Simulation summary

According to GGA-PBEsol, O substituting for F in K4H3F [Pm-3m] (1 in 4) has a total spin moment m_s of the cell of 1 Bohr magnetons and a maximum site-projected spin moment of 0.341 Bohr magnetons.